second transition state of Si-Si bond rupture in Si(SiH3)F2-SiH3, modelling silicon, by OH⁻(aq), 1 further explicit water, etchant at 1 mol/L, associative path; at this point: Si-Si breaks and H transfer
functional: B3LYP-D4/C-PCM
Si-Si distance (bond to the leaving group): 3.420 Å
magnitude of the imaginary frequency: 75 cm-1

BiSbTe3 [P2/m], Cr on Sb's site, an ordered alloy
functional: DD-RSH-CAM
remark: a further charge may be stable; this method missed its lab check
highest stable charge: 0.00 e
lowest stable charge: -1 e

rutile SnO2, migration of the Au interstitial, path: the lowest for long-range travel along one line, charge +1
functional: r²SCAN
remark: not checked against measurements
migration barrier at a hydrostatic volume change of -1.5%: 0.154 eV
migration barrier at a hydrostatic volume change of +1.5%: 0.260 eV
migration barrier at -2% biaxial strain in the (001) plane: 0.060 eV
migration barrier at +2% biaxial strain in the (001) plane: 0.343 eV
migration barrier at -1% strain under uniaxial stress along [100] in the most favourable orientation: 0.208 eV
migration barrier at +1% strain under uniaxial stress along [100] in the most favourable orientation: 0.236 eV

reaction Rh(EtCp)(cod)* → Rh(cyclo[CCH2CH2CHCHCH2CH2CH])(EtCp)* + H* on Rh(100), cod: 1,5-cyclooctadiene
functional: optB88-vdW//rev-vdW-DF2
remark: the same calculation in rev-vdW-DF2 missed its lab check; an adsorbed state has a lower form, perhaps behind a barrier; the path may rise further; only an estimate, as no saddle converged; further bonds break past the saddle
activation barrier from the adsorbed reactant: 0.12 eV

wurtzite BeO, N-for-O substitution, neutral, 1 unpaired electron
functional: HSE06 (partly with r²SCAN force constants) + T-matrix
remark: not checked against measurements; leaves out scattering by the defect's spin or reorientation
lowest resonant phonon-scattering frequency (sharp or broad, from the scattering phase shifts): 16 THz

InGaZnO4 (amorphous, quench rate = 270 K/ps), O atom (neighbours Ga at 1.82 Å (which has 4 O), Ga at 1.94 Å (5 O), Zn at 1.99 Å (4 O)), defect-free, quenched sample 8, 1 eV broadening, energy scale calibrated to ZnO's measured peak
functional: r²SCAN with a full core hole
remark: not checked against measurements; a learned potential made the glass
peak cross-section of the O K-edge absorption (1st of 4 peaks): 1.11 Mb
peak cross-section of the O K-edge absorption (2nd of 4 peaks): 0.65 Mb
peak cross-section of the O K-edge absorption (3rd of 4 peaks): 0.60 Mb
peak cross-section of the O K-edge absorption (4th of 4 peaks): 0.67 Mb

amorphous multicomponent oxide with In, Ga and Zn cations in a mole ratio of 5:1:3, Zn atom (neighbours O at 2.08, 2.09, 2.13, 2.27 and 2.33 Å; H at 1.73 Å; nearest metal In at 2.88 Å; 1.73 Å from the defect) at two interstitial H from a split H2 (charge 0; as one H on metal and a hydroxyl; the metals nearest to either H are Zn at 1.7 Å, Zn at 2.0 Å, In at 2.5 Å, In at 2.6 Å and In at 2.6 Å)
functional: r²SCAN
remark: not checked against measurements; a learned potential made the glass; with the core hole its sign may differ
initial-state Zn 1s binding-energy shift (relative to its element's mean in the defect-free film): 0.05 eV
initial-state Zn 1s binding-energy shift (relative to the same atom without the defect): 0.04 eV

monoclinic ZrO2(010) between TiN(001) electrodes with 5.5 more O per nm², O atom (bonded to 1 B at 1.35 Å, 1 Zr at 1.97 Å and 1 Ti at 2.13 Å; bonded to the added B; 1.7 Å into the monoclinic ZrO2(010) from the electrode's outer plane) at interstitial B (1.2 Å outside the electrode's outer plane) in a stack
functional: PBEsol ΔSCF on r²SCAN geometries
remark: atoms' shifts narrowly missed their lab check; one small model of the interface; includes a wider rearrangement of the stack; the shift's zero is unsure by a few tenths of an eV
core-level O 1s binding-energy shift (relative to the mean line 3 to 5.5 Å from the metal in the monoclinic ZrO2(010) without the defect): 1.07 eV
initial-state part of the O 1s shift (relative to the mean line 3 to 5.5 Å from the metal in the monoclinic ZrO2(010) without the defect): 0.65 eV
final-state (screening) part of the O 1s shift (relative to the mean line 3 to 5.5 Å from the metal in the monoclinic ZrO2(010) without the defect): 0.42 eV

reaction Ru(tmm)(CO)3* → Ru(CO)3* + tmm* on Ru(10-15) precovered with 2.4 tmm per nm², 1.69 nm² cell, tmm: trimethylenemethane
functional: harmonic transition-state theory on RPBE//rev-vdW-DF2
remark: a ligand is bound by another atom than usual; the barrier may be far too high, as the path may not begin at the reactant's lowest pose; may be too fast, as any rise to the separated fragments isn't counted; the reactant is unbound in this method, so this means little
log10 of the forward rate constant in s⁻¹ (200 °C): 8.6
log10 of the forward rate constant in s⁻¹ (300 °C): 9.6
log10 of the forward rate constant in s⁻¹ (400 °C): 10.4

N migration along the fcc Cu Σ11 (113)[1-10] symmetric tilt GB
functional: RPBE
remark: the same calculation in r2SCAN missed its lab check
segregation energy from its most stable site in bulk Cu (negative if bound): -0.43 eV

W–N bond cleavage in WO2(OH)-NHWO2OH (a cluster model of an oxidized tungsten nitride surface) by H3PO4 in aqueous solution, 3 further explicit waters, etchant at 1 mol/L, a path on which the metal first binds the new group
functional: B3LYP-D4/C-PCM
remark: this method missed its lab check; the vibrations don't confirm a saddle; the metal has fewer neighbors than in many solids, so may react far more easily than its film; the metal may hold too few waters; ωB97M-V's barriers on metals are below measured ones; forms with a further bridge, which can be much lower, were left out
Gibbs energy rise at 25 °C (between the two points that set ωB97M-V's barrier): 28.0 kJ/mol

(101) surface of α-cristobalite SiO2 with 4.9 Q³ silanols/nm², band of the Si-O stretch of OH bonded to Hf and Si (one mode per cell) at the reacting site after the step O-HfCl3* + tBuOH → O-HfCl2(OtBu)* + HCl (earlier: HfCl4 binds at O-H and loses Cl as HCl), 1.6 nm² cell
functional: rev-vdW-DF2
remark: not checked against measurements; the product may have lower forms
infrared intensity (per cell, field normal to the surface): 48 km/mol

amorphous multicomponent oxide with In, Ga and Zn cations in a mole ratio of 5:1:6, O atom (neighbours Ga at 1.81 Å (which has 4 O), Zn at 2.13 Å (4 O), In at 2.18 Å (6 O), In at 2.30 Å (6 O)), defect-free, quenched sample 7, rearranged to a lower form, 1 eV broadening, energy scale calibrated to ZnO's measured peak
functional: r²SCAN with half a core hole
remark: such values missed their lab check; a learned potential made the glass
onset of the O K-edge absorption (where the cross-section reaches 0.25 Mb): 532.23 eV
centroid of the O K-edge absorption (over 528 to 548 eV): 538.82 eV
peak energy of the O K-edge absorption (1st of 2 peaks): 534.4 eV
peak energy of the O K-edge absorption (2nd of 2 peaks): 541.2 eV

substitutional Ru on Al sites at the Σ3 (111)[1-10] STGB in CsCl-structured NiAl, 7.04 solute atoms per nm²
functional: r²SCAN + Landauer transport
remark: this method missed its lab check on pure metals' clean boundaries; may not be converged
specific resistance added to the clean boundary's: -0.066 fΩ m²
specific resistance: 0.634 fΩ m²
mean electron reflection probability: 40.6 %
Landauer conductance per area: 0.6415 ×10¹⁵ S/m²

ordered Sc0.125Al0.875N [Cm], Pd-for-Al substitution, an ordered alloy, on the 2a site with 4 N neighbours at a mean 1.91 Å
functional: r²SCAN
distance from the Pd atom to its nearest neighbour, N (charge +2): 1.95 Å
displacement of the Pd atom from the lattice site (charge +2): 0.32 Å
distance from the Pd atom to its nearest neighbour, N (charge -1): 2.15 Å
displacement of the Pd atom from the lattice site (charge -1): 0.15 Å
distance from the Pd atom to its nearest neighbour, N (charge -2): 2.15 Å
displacement of the Pd atom from the lattice site (charge -2): 0.31 Å

HfO2 [Pca21], Mg on Hf's site next to Ta on Hf's site, charge -2, spin 1/2, about C1 symmetry
functional: DD-PBE0 on HSE06 geometries
remark: the electron may be partly the host's own
net spin on all the Hf atoms: 0.07 electrons
net spin on all the Mg atoms: 0.00 electrons
net spin on all the O atoms: 0.24 electrons
net spin on all the Ta atoms: 0.70 electrons